Simulation summary

Q: What does HSE06 on r2SCAN geometries give for substitutional Cr on the Ge site at the 30° Shockley partial dislocation in cubic Ge (Fd3̄m) (Burgers vector 1/6⟨112⟩, line along ⟨110⟩, glide plane (111), core structure: glide set, with its core atoms paired along the line, one defect per 16.1 Å of line) (remark: the same calculation in r2SCAN missed its lab check in Si; an electronic state is unsure)?
A: The dislocation binding energy for a Fermi level 0.11 eV above the valence band maximum, positive if attractive is 0.64 eV and the dislocation binding energy for a Fermi level 0.61 eV above the valence band maximum, positive if attractive is 1.03 eV.

Task: estimate the r2SCAN meta-GGA result for Si-site Ge at the Si-core Frank partial dislocation of vacancy character in hexagonal SiC (P6₃mc) (4H polytype, b = 1/4[0001], line direction ⟨11-20⟩, fault plane (0001), lowest-energy core found, one defect every 12.3 Å along the line) (remark: this method missed its lab check in Si).
Answer: dislocation binding energy for a Fermi level 0.57 eV above the valence band maximum, positive if attractive 0.41 eV and dislocation binding energy for a Fermi level 1.74 eV above the valence band maximum, positive if attractive 0.41 eV

Task: estimate the HSE06 on r2SCAN geometries result for the Ga vacancy at the Sb core of the 30° Shockley partial in GaSb (F-43m) (Burgers vector 1/6⟨112⟩, line along ⟨110⟩, glide plane (111), core structure: glide set, with its core atoms paired along the line, one defect per 17.3 Å of line) (remark: the same calculation in r2SCAN missed its lab check in Si; includes the potential of a charged line, which depends on the cell; an electronic state is unsure).
Answer: defect–dislocation interaction energy at EF = Eg/2 above the VBM, attraction counted as positive, charge -2 at the core and -3 in bulk 1.00 eV, segregation energy to the dislocation for charge state -1, sign chosen so that positive means attraction 1.08 eV, segregation energy to the dislocation for charge state -2, sign chosen so that positive means attraction 1.00 eV and segregation energy to the dislocation for charge state -3, sign chosen so that positive means attraction 0.86 eV

Q: What does HSE06 on r2SCAN geometries give for Rh replacing Si at a full screw dislocation in cubic Si (Fd3̄m) (Burgers vector 1/2⟨110⟩, line along ⟨110⟩, core structure: glide set, reconstructed with a double period, one defect per 15.4 Å of line) (remark: the same calculation in r2SCAN missed its lab check)?
A: The dislocation binding energy for a Fermi level 0.22 eV above the valence band maximum, positive if attractive is 0.49 eV and the dislocation binding energy for a Fermi level 0.95 eV above the valence band maximum, positive if attractive is 1.50 eV.

Task: estimate the dielectric-dependent r2SCAN hybrid on r2SCAN geometries result for Zn interstitial at the Ga core of the perfect 60° dislocation in cubic GaAs (F4̄3m) (Burgers vector 1/2⟨110⟩, line along ⟨110⟩, glide plane (111), core structure: glide set, with a 5/7 ring and a single period, one defect per 16.0 Å of line) (remark: the same calculation in r2SCAN missed its lab check in Si; the core shifts or is rebuilt, so it depends on the defects' spacing).
Answer: defect–dislocation interaction energy at EF = Eg/2 above the VBM, attraction counted as positive, charge 0 at the core and +2 in bulk 1.39 eV

Task: estimate the dielectric-dependent r2SCAN hybrid on r2SCAN geometries result for nitrogen interstitial at the Lomer edge dislocation in cubic C (Fd3̄m) (Burgers vector 1/2⟨110⟩, line along ⟨110⟩, glide plane (001), core structure: 5/7 ring, one defect per 10.1 Å of line) (remark: the same calculation in r2SCAN missed its lab check in Si; the crystal between the cell's cores is strongly sheared).
Answer: defect–dislocation interaction energy at EF = Eg/2 above the VBM, attraction counted as positive, charge -1 at the core and 0 in bulk 7.33 eV